compound, system, method, remark, result
amorphous gallium zinc oxide with an atomic Ga:Zn ratio of 1:2, "O atom (neighbours Ga at 1.86 Å (which has 4 O), Zn at 2.01 Å (4 O), Zn at 2.01 Å (4 O), Zn at 2.18 Å (4 O); 2.73 Å from the defect) at an O vacancy (charge +2; the missing O was bonded to 4 Zn; nearest metals Zn at 2.1 Å, Zn at 2.4 Å, Zn at 2.5 Å, Zn at 2.9 Å and Ga at 3.0 Å), convolved with a 1 eV broadening function, energies calibrated on the observed peak of ZnO", LAK with a full core hole on r2SCAN geometries, such values missed their lab check; a learned potential made the glass; includes a lasting rearrangement of the glass, oxygen K-edge XAS onset (0.25 Mb cross-section threshold) 531.96 eV; normalized first moment of the O K-edge XAS spectrum over 528–548 eV 538.40 eV; location of the 1st of 4 maxima in the O K-edge absorption cross-section 535.5 eV; hν at the 2nd of 4 O K-edge absorption maxima 537.7 eV; energy of the 3rd of 4 peaks in the O K-edge XAS spectrum 541.1 eV; O K-edge NEXAFS peak position (4th of 4) 546.8 eV
InGaZnO4 in a low-density amorphous state at 4.75 g/cm³, "O atom (neighbours Ga at 1.88 Å (which has 4 O), Ga at 1.91 Å (4 O), In at 2.29 Å (5 O); 2.28 Å from the defect) at an O vacancy (charge +2; the missing O was bonded to 2 In and 1 Ga; nearest metals In at 1.9 Å, In at 2.5 Å, Ga at 2.7 Å, Ga at 3.4 Å and In at 3.8 Å), convolved with a 1 eV broadening function, energies calibrated on the observed peak of ZnO", r2SCAN with half a core hole, such values missed their lab check; a learned potential made the glass, oxygen K-edge XAS onset (0.25 Mb cross-section threshold) 531.55 eV; normalized first moment of the O K-edge XAS spectrum over 528–548 eV 538.35 eV; location of the 1st of 2 maxima in the O K-edge absorption cross-section 534.3 eV; hν at the 2nd of 2 O K-edge absorption maxima 537.7 eV
amorphous In-Zn oxide (In:Zn = 2:1), "O atom (of a hydroxyl; neighbours Zn at 2.13 Å (which has 5 O), In at 2.17 Å (6 O), In at 2.27 Å (6 O); H at 0.978 Å; 0.98 Å from the defect) at interstitial H (charge +1; as a hydroxyl; nearest metals Zn at 2.4 Å, In at 2.5 Å, Zn at 2.5 Å, In at 2.9 Å and Zn at 3.1 Å), 1 eV broadening, energy scale calibrated to ZnO's measured peak", r2SCAN with a full core hole, such values missed their lab check; a learned potential made the glass, oxygen K-edge XAS onset (0.25 Mb cross-section threshold) 533.52 eV; normalized first moment of the O K-edge XAS spectrum over 528–548 eV 539.32 eV; location of the 1st of 3 maxima in the O K-edge absorption cross-section 536.6 eV; hν at the 2nd of 3 O K-edge absorption maxima 538.5 eV; energy of the 3rd of 3 peaks in the O K-edge XAS spectrum 543.7 eV
amorphous indium gallium oxide with an atomic In:Ga ratio of 2:1, "O atom (neighbours In at 2.05 Å (which has 4 O), Ga at 2.16 Å (5 O), In at 2.19 Å (5 O), In at 2.53 Å (6 O)), quenched sample no. 6, free of defects, convolved with a 1 eV broadening function, energies calibrated on the observed peak of ZnO", LAK with a full core hole on r2SCAN geometries, such values missed their lab check; a learned potential made the glass, oxygen K-edge XAS onset (0.25 Mb cross-section threshold) 530.93 eV; normalized first moment of the O K-edge XAS spectrum over 528–548 eV 538.12 eV; location of the 1st of 3 maxima in the O K-edge absorption cross-section 533.2 eV; hν at the 2nd of 3 O K-edge absorption maxima 536.8 eV; energy of the 3rd of 3 peaks in the O K-edge XAS spectrum 540.8 eV